Calculated properties

formula  symmetry  method  calculated E_gap [eV]
CSn4  I41/amd, #141  HSEsol  0.0
BeMg3S2Se2  R3m, #160  PBEsol  2.6